Computed values

- pristine Ru(0001), band of the antisymmetric N-C stretch of CH3 bonded to N (mixed with the rock of CH3 bonded to N; one mode per cell) at the reacting site before the step NMe2* + H* → HNMe2 (earlier: HNMe2 dissociates at a bond to H), 1.0 nm² cell: PBEsol (remark: such values missed their lab check in r2SCAN+rVV10) vibrational frequency in the harmonic approximation 1130 cm⁻¹
- amorphous SiO2 with 4.1 OH/nm², band of the Si-O stretch of OH bonded to Si (mixed with the motion of the slab's own bonds; the lower in wavenumber of 2 such; 4 modes per cell) at the reacting site before the step O-H* + O-Ru(C5H5)* → (O)2Ru* + CpH (earlier: RuCp2 binds at O-H and loses Cp as CpH), 1.5 nm² cell: PBEsol (remark: not checked against measurements; one small patch, and a learned potential made the glass; rough, from few k-points) IR intensity per cell summed over both in-plane directions 1500 km/mol
- O interstitial near the o-HfO2(100)/a-SiO2 interface, 0.1 Å into the orthorhombic HfO2 from interface 1, bonded to 4 Hf at charge +1, bonded to 3 Hf at charge -2: HSE06 (remark: one site in one model; the defect moves or rebonds away from this site; its depth differs with its charge; this method missed its lab check; includes rebonding) mass-weighted atomic displacement on charge capture or emission, ΔQ (0/-2) 17.3 amu^½ Å
- β-Si3N4 in P6_3/m, hexagonal, Si_N-H_i, on the N site with 3 Si neighbours at a mean 1.73 Å, net spin 0 μB at charge +2 and 1 μB at charge +1, in a metastable form at charge +1: HISS (remark: one charge is never the lowest (negative U); the pair isn't bound at some charges; such values missed their lab check) PL band width W(0 K) for electron capture by the +2 state 0.54 eV, emission FWHM at 0 K for hole capture in charge state +1 0.63 eV
- SiFN(CH3)2* → N(CH3)2* + SiF* step on the Si-terminated ZrSi2(021) slab (bulk axes ordered c < a < b): RPBE//rev-vdW-DF2 transition-state energy relative to the adsorbed reactant 0.65 eV
- amorphous indium gallium zinc oxide with an atomic ratio of In:Ga:Zn = 1:1:4, O atom (neighbours Zn at 1.92 Å (which has 4 O), In at 2.10 Å (4 O), In at 2.14 Å (5 O), Zn at 2.27 Å (5 O)), defect-free, quenched sample 5, 1 eV broadening, energy scale calibrated to ZnO's measured peak: r2SCAN with a full core hole (remark: such values missed their lab check; a learned potential made the glass) rising-edge energy at 0.25 Mb in the O K-edge absorption spectrum 531.88 eV, centre of gravity of the oxygen K-edge X-ray absorption spectrum over 528–548 eV 538.40 eV, E_peak (O K-edge XAS, peak 1 of 4) 533.1 eV, O K-edge absorption peak energy (2nd of 4 peaks) 535.6 eV, energy of the 3rd of 4 absorption maxima at the oxygen K edge 541.0 eV, X-ray absorption peak energy E_p (O K edge, 4th of 4 peaks) 545.7 eV
- cubic Y2O3 in Ia-3, cubic, Bi_Y, charge -3, spin 1/2, on the Y site with 6 O at a mean 2.28 Å, about C1 symmetry, nucleus: O with 4 Y at 2.23 to 2.33 Å, 3.49 Å from the atom with the most spin: r2SCAN on HSE06 geometries (remark: this charge is never the stable one; in a test radical the isotropic part was over 25% off the all-electron value) ¹⁷O hyperfine coupling (A_xx + A_yy + A_zz)/3 -14.4 MHz, A_dip(¹⁷O) (A∥ = A_iso + 2A_dip) -3.54 MHz
- isolated S atom on suspended monolayer h-BN with one B monovacancy, where it lands: r2SCAN+rVV10 highest harmonic vibrational frequency of the guest (sheet fixed) 501 cm⁻¹, 2nd highest guest harmonic frequency in the rigid-sheet approximation 490 cm⁻¹, 3rd highest harmonic wavenumber of the guest with the sheet frozen 339 cm⁻¹